Simulation summary

formula & space group & theory & net spin moment [μB/atom] \\
\hline
MnPtS4 & C2/m & DFT-LDA & 0.5 \\